Calculated properties

* zincblende SiGe, Ge vacancy, an ordered alloy, charge -3, spin 1/2, about C2v symmetry, nucleus: Ge with 4 Si at 2.40 to 2.43 Å, 6.51 Å from the atom with the most spin, mean of 2 alike: DD-PBE0 on HSE06 geometries (remark: a lower, rearranged state exists; the state is in doubt; the isotropic part lacks core polarization) ⁷³Ge Fermi contact hyperfine interaction -4.13 MHz, anisotropic ⁷³Ge hyperfine coupling constant b (A∥ = a + 2b) -0.94 MHz
* Ge, B-vacancy complex, at the measured lattice, charge 0, spin 1/2, about Cs symmetry, nucleus: Ge with 4 Ge at 2.45 to 2.46 Å, 6.26 Å from the atom with the most spin, mean of 2 alike: PBEsol on HSE06 geometries (remark: sensitive to the k-mesh; rough, as it's sensitive to the k-mesh; the isotropic part lacks core polarization) ⁷³Ge Fermi contact hyperfine interaction -7.59 MHz, anisotropic ⁷³Ge hyperfine coupling constant b (A∥ = a + 2b) -0.93 MHz